Formula & Symmetry & System & Method & Result \\
\hline
Mg$_2$SnGeN$_4$ & Pmn2$_1$ & - & r2SCAN & κ$_{lat}$ along the a axis at 300 K from the phonon Boltzmann equation in r2SCAN 58.89 W/m-K; BTE-calculated b-direction phonon thermal conductivity κ$_{ph}$ at 300 K in r2SCAN 42.19 W/m-K; lattice thermal conductivity κ$_L$ in the c direction at 300 K from the phonon BTE with the r2SCAN functional 54.83 W/m-K; phonon mean-free-path at a normalised accumulated thermal conductivity of 0.5 at 300 K (Peierls–Boltzmann equation, r²SCAN) 389.5 nm; r2SCAN-BTE orientationally averaged lattice thermal conductivity at 300 K in the isotopically pure limit 57.39 W/m-K; 4-phonon to total scattering rate ratio for heat-carrying modes (phonon BTE, r2SCAN, 300 K) 2.3 % \\
Sc$_3$Sb$_2$Se & Immm & - & r2SCAN & ratio of the two largest principal plasma energies (smaller/larger) 0.98; fraction of incident solar radiation absorbed by a flat surface 59 %; visible light transmission (VLT) at 10 nm film thickness 35 %; −ε$_1$/ε$_2$ at 633 nm 0.00; reflectance at 633 nm 38 %; variation of reflectance R with polarisation at 633 nm 1 points \\
HfNb3C4 & Pm-3m & - & r2SCAN & current spin polarization P (majority minus minority) 0.00 %; minimum plasma energy ħω_p over all directions 6.62 eV; maximum plasma frequency over all directions 6.62 eV; product of bulk resistivity and electron mean free path 8.9 10⁻¹⁶ Ω m²; ρ × λ (best axis) 8.9 10⁻¹⁶ Ω m²; product of bulk resistivity and mean free path along the least favourable axis 8.9 10⁻¹⁶ Ω m² \\
Pd$_4$Cu$_5$Sb & P-1 & (1 2 2) facet & r2SCAN & work function 4.8 eV \\
IrTe6Cl3 & R-3c & - & HSE06+D3 & atomic volume 27 Å³ per atom \\
Sc2SbS & R-3m & - & r2SCAN+rVV10 & magnetic moment 0.0 Bohr magnetons per atom \\
rhombohedral LAO & - & - & HSE06 & magnetic moment 0.0 Bohr magnetons per atom \\
Ba4Nb2O9 & P321 & - & HSE06 & theoretical bandgap 5.3 eV \\